formula; space group; system; method; result
bct Sn; No. 139; (110) in-plane biaxial strain of +1.2%; r2SCAN; "density of states within about 0.2 eV of the Fermi level 0.501 states/eV per atom; mean Fermi velocity 16.06 10⁵ m/s; mean in-plane stress, positive in tension 0.605 GPa"
kesterite-type SnZnCu₂Se₄; -; -2.25% equibiaxial strain in (001), other strain components zero; SevenNet-0 (machine-learned potential); "energy relative to the unstrained cell 9.064 meV/atom; mean in-plane stress, positive in tension -2.851 GPa"